- Y$_{2}$V$_{4}$Al$_{3}$N$_{3}$ [C2/c]: DFT-r2SCAN Y 4d electron count per atom (filled states) 2.0, DOS-weighted average of E − E$_{F}$ over occupied Y 4d states -2.80 eV, V 3d electron count per atom (filled states) 3.7, DOS-weighted average of E − E$_{F}$ over occupied V 3d states -2.12 eV, Al 3p electron count per atom (filled states) 2.4, DOS-weighted average of E − E$_{F}$ over occupied Al 3p states -2.97 eV
- CrPd$_{15}$In$_{4}$ [P4/mmm]: DFT-r2SCAN In 5p electron count per atom (filled states) 1.9, DOS-weighted average of E − E$_{F}$ over occupied In 5p states -3.65 eV
- ScCuSi [P-62m]: DFT-r2SCAN Sc 3d electron count per atom (filled states) 2.0, DOS-weighted average of E − E$_{F}$ over occupied Sc 3d states -2.32 eV, Cu 3d electron count per atom (filled states) 9.7, DOS-weighted average of E − E$_{F}$ over occupied Cu 3d states -3.58 eV, Si 3p electron count per atom (filled states) 3.5, DOS-weighted average of E − E$_{F}$ over occupied Si 3p states -3.03 eV
- Y$_{4}$Al$_{2}$O$_{9}$ [P2$_{1}$/c]: DFT-r2SCAN Y 4d electron count per atom (filled states) 1.1, Y 4d-band center vs. VBM (occupied states) -2.01 eV, Al 3p electron count per atom (filled states) 0.7, Al 3p-band center vs. VBM (occupied states) -2.69 eV, O 2p electron count per atom (filled states) 5.0, O 2p-band center vs. VBM (occupied states) -1.56 eV